Calculated properties

Crystal, Symmetry, Functional, Remark, Alloy formation enthalpy from the P4/nbm parent compounds BaGaAlS4 and BaGaAlSe4 [meV atom⁻¹]
BaGaAlSeS3, "Aem2, no. 39", r²SCAN+D3(BJ), doubtful: it includes the strain energy of another functional's geometry, 4.676
Ba2Ga2Al2Se5S3, P1, HSE06, doubtful: it includes the strain energy of another functional's geometry, 5.482